Computed values

1. B4 Bi1 P1 Sb2 in No. 160: GGA-PBEsol (remark: without LO-TO splitting) highest Γ-point phonon frequency 735 cm⁻¹